Simulation summary

With HSE06 hybrid DFT, we obtain for Sc4Pd5Ag (space group P4/mmm, #123) a calculated electronic band gap of 0.00 eV.